According to r2SCAN meta-GGA, ZrTa2W3 (space group P4/mmm, #123) has an electronic density of states near the Fermi level (within about 0.2 eV) of 0.964 states/eV per atom, a Drude plasma energy ħω_p averaged over directions of 6.785 eV, a basal-plane Drude plasma energy ħω_p of 7.582 eV, a c-axis Drude plasma frequency of 4.810 eV, a product of resistivity and electron mean free path, averaged over directions of 6.369 10⁻¹⁶ Ω m² and a basal-plane resistivity scaling figure of merit (ρ0λ) of 5.112 10⁻¹⁶ Ω m².
At the HSE06 hybrid DFT level, Ta5V2 (space group R-3m, #166) shows an electronic density of states near the Fermi level (within about 0.2 eV) of 1.078 states/eV per atom.
According to DFT (PBEsol), NiAs-type ScTe (space group P6_3/mmc, #194) ([1-100] axis strained uniaxially by +2%) has an electronic density of states near the Fermi level (within about 0.2 eV) of 0.804 states/eV per atom.
At the r2SCAN+SOC level, MoNi (space group P4/mmm) shows an electronic density of states near the Fermi level (within about 0.2 eV) of 1.068 states/eV per atom.
According to DFT (PBEsol), Sc2IrCu (space group Fm-3m) has an electronic density of states near the Fermi level (within about 0.2 eV) of 0.587 states/eV per atom, an average Fermi velocity of 4.817 10⁵ m/s, a GH of 49.11 GPa, a VRH Young's modulus of 131.7 GPa, an elastic stiffness coefficient c11 of 180.4 GPa and an elastic stiffness coefficient c12 of 116.9 GPa.
At the DFT-LDA level, ordered MnS0.25Se0.25Te0.5 (space group R3m, #160) (cell parameters taken from Zn4SSeTe2) shows an electronic density of states near the Fermi level (within about 0.2 eV) of 0.893 states/eV per atom, a degree of spin polarisation around EF of -28.86 % and a largest atomic spin magnetic moment of 4.010 Bohr magnetons.
At the DFT (PBEsol) level, AlB3As4 (space group R3m) (at 16 GPa) shows an electronic density of states near the Fermi level (within about 0.2 eV) of 0.147 states/eV per atom.
At the DFT-LDA level, hexagonal VB2 shows an electronic density of states near the Fermi level (within about 0.2 eV) of 0.391 states/eV per atom and an average Fermi velocity of 5.037 10⁵ m/s.
At the r2SCAN meta-GGA level, Ti2Cu3Ga (space group R-3m, #166) shows an electronic density of states near the Fermi level (within about 0.2 eV) of 0.512 states/eV per atom and a degree of spin polarisation around EF of -10.55 %.
According to DFT-LDA, Mg2CoZn2Cu (space group C2/m, #12) has an electronic density of states near the Fermi level (within about 0.2 eV) of 0.446 states/eV per atom.
According to mBEEF, Sc2ZrIn (space group P4/mmm) (+2% biaxial strain in the (001) plane) has an electronic density of states near the Fermi level (within about 0.2 eV) of 0.874 states/eV per atom, an average Fermi velocity of 3.311 10⁵ m/s, a total energy per atom referenced to zero strain of 4.316 meV atom⁻¹ and an average in-plane stress (tensile positive) of 0.867 GPa.
According to LAK, CdPb2Sn2Te5 (space group Imm2) (on the lattice of MgPb2Sn2Te5) has an electronic density of states near the Fermi level (within about 0.2 eV) of 0.051 states/eV per atom.